interstitial H in amorphous InGaZnO4 (cooled at 270 K/ps), charge -1, as a hydroxyl whose O is bonded to Zn at 1.95 Å, Zn at 2.24 Å, In at 2.25 Å, with the next O 2.42 Å from H by r2SCAN (remark: a learned potential made the glass; this method's wavenumbers just missed their lab check) -> ω(O-H), harmonic stretch 3644 1/cm, d_O-H 0.967 angstrom, H Bader charge 0.53 e
CCH2CH2CCCH2CHC* + O* → CCH2CH2CCCHCHC* + OH* on Ir(111) by harmonic transition-state theory on RPBE//rev-vdW-DF2 (remark: a much lower path may exist) -> log10 of the forward rate coefficient in s⁻¹ per surface site at 200 °C, for unit coverages of the reactants -0.5, log10 of the forward rate coefficient in s⁻¹ per surface site at 300 °C, for unit coverages of the reactants 2.0, log10 of the forward rate coefficient in s⁻¹ per surface site at 400 °C, for unit coverages of the reactants 3.7, log10(k_rev/s⁻¹) at 300 °C, per site at unit coverages 3.0
Si(110) slab with one H adsorbed on each Si atom of the top layer, reaction Si-H* + BCl3 → Si-Cl* + BHCl2, supercell area 1.25 nm², p_gas = 10 Pa by transition-state theory on rev-vdW-DF2//r2SCAN+rVV10 (remark: this method missed its lab check on sticking probabilities) -> log10(net TOF / s⁻¹) at 150 °C, without competing reactions -8.4, log10(net TOF / s⁻¹) at 250 °C, without competing reactions -6.8, log10(net TOF / s⁻¹) at 350 °C, without competing reactions -5.6, log10(net TOF / s⁻¹) at 450 °C, without competing reactions -4.8
amorphous Ga-Zn-O with Ga:Zn = 1:5, Zn atom (bonded to 4 O; 3.18 Å from the defect) at interstitial H (charge -1; as H on metal; nearest metals Zn at 1.6 Å, Zn at 1.7 Å, Zn at 3.2 Å, Zn at 3.2 Å and Zn at 3.2 Å) by LAK on r2SCAN geometries (remark: such values missed their lab check; a learned potential made the glass; usually not the lowest form at this charge) -> electric quadrupole interaction constant C_Q(⁶⁷Zn) -23.4 MHz
I in place of one Si atom 0.5 Å below the Si-terminated tetragonal MoSi2(112) surface, I relaxes off the site by BEEF-vdW on rescaled rev-vdW-DF2 geometries (remark: the same calculation in rev-vdW-DF2 missed its lab check on pure metals) -> incorporation energy of I in place of Si (I supplied by gaseous HI minus ½ H2, displaced atom going to crystalline Si) -0.52 eV, energy of the impurity at this site relative to the same kind of site 4.4 Å deep (negative means more stable here) -4.56 eV
the gas-phase reaction Al(CH3CH(CH2)CH3)2(hfac) → AlH(CH3CH(CH2)CH3)(hfac) + CH3C(CH2)CH3, hfac: hexafluoroacetylacetonate by rev-vdW-DF2//PBE0-D3(BJ) (remark: not checked against measurements) -> ΔH_rxn at 298 K 95.2 kJ mol⁻¹
the gas-phase reaction PtF3 → PtF2 + F by ωB97M(2)//PBE0-D3(BJ) (remark: not checked against measurements; spin-orbit coupling is treated only roughly) -> ΔH_rxn at 298 K 223.8 kJ mol⁻¹
one Pb atom on free-standing pristine monolayer 1T-ZrS2, where it lands by r2SCAN+rVV10 (remark: the spin state depends on the k-mesh) -> Hirshfeld moment on Pb 0.04 μB, total magnetization 2 μB
palladium [Fm-3m, cubic], migration of the C interstitial by r2SCAN+rVV10 + harmonic transition-state theory on rescaled r2SCAN geometries and vibrations (remark: the same calculation in r2SCAN missed its lab check on diffusivities; run without spin, though r2SCAN would give the crystal moments) -> common logarithm of the diffusion constant in m² s⁻¹ at 100 °C -23.3, common logarithm of the diffusion constant in m² s⁻¹ at 400 °C -15.7, common logarithm of the diffusion constant in m² s⁻¹ at 800 °C -12.2, apparent activation energy of the diffusion coefficient at 400 °C 1.27 eV, log10 D0 (D0 in m²/s, T = 400 °C) -6.2
gas-phase dissociative electron attachment e⁻ + AlCl2(Me-amd) → AlCl2 + Me-amd⁻, Me-amd: N,N'-dimethylacetamidinato by r2SCAN-D4//ωB97X-D3(BJ) (remark: not checked against measurements) -> thermochemical reaction threshold ΔE(0 K) 3.48 eV
bimolecular gas-phase abstraction step SiCl3 + RhCl(PF3)2 → SiCl4 + Rh(PF3)2 by CCSD(T)//ωB97X-D3(BJ) (remark: the same calculation in ωB97M-V missed its lab check on transition metals' reaction enthalpies) -> heat of reaction ΔH at 298 K -89.8 kJ mol⁻¹
Cl adatom on Rh(211) precovered with 3.7 Cl atoms per nm², slab cell with a surface area of 1.07 nm² by rev-vdW-DF2 (remark: this method missed its lab check on clean surfaces) -> adsorption energy (negative values indicate binding) -3.35 eV, ΔΔE_ads vs. clean surface (positive = weaker binding) 0.53 eV
cobalt disilicide, (112)-oriented surface, CaF₂ structure, non-reconstructed, cut off-axis from (111), complete Si–Co–Si sandwich atop each terrace, step-edge termination of minimum PBEsol energy midway between the Si-rich and Co-rich limits, fewest neighbors on Si (5), 1 more Si per edge repeat than bulk and terraces account for by RPBE on rescaled PBEsol geometries (remark: not checked against measurements) -> work function Φ 4.72 eV
aqueous Si(OSiH3)2(NH2)-OSiH3, before any attack on the bond shown by the dash by B3LYP-D4/C-PCM -> Si–O distance to the leaving group 1.636 angstrom
an O vacancy holding two H in amorphous In2O3, Fermi level at the conduction band minimum, against ½O2 and ½H2 by HSE06 (remark: a learned potential made the glass; not checked against measurements) -> site-to-site variation (standard deviation) of ΔHf for the defect with charge +2 0.33 eV, site-to-site variation (standard deviation) of ΔHf for the defect with charge 0 0.54 eV
Si-Si bond oxidation by H2O2 in water (silicon cluster model SiH2(OH)-SiH2F), explicit solvation by 3 extra waters, 1 molar etchant, oxidation in more than one elementary step by ωB97M-V/SMD//B3LYP-D4 (remark: this method missed its lab check) -> ΔG‡(25 °C, largest rise from reactants or any earlier minimum) 68.0 kJ mol⁻¹, common logarithm of the transition-state theory (TST) rate per bond per second in 1 molar etchant at 25 °C 0.9, Eyring log(k2/M⁻¹ s⁻¹) per bond at 25 °C and infinite dilution 0.9